First-principles data

Crystal  Space group  Functional  Remark  Result
trigonal TiMn2O6  P-31m  r2SCAN+rVV10  not the ground state; doubtful: it includes the strain energy of another functional's geometry  enthalpy of formation -2.50 eV/atom
hexagonal CoAl3  P6_3/mmc  r2SCAN  -  average volume per atom 13.8 Å^3/atom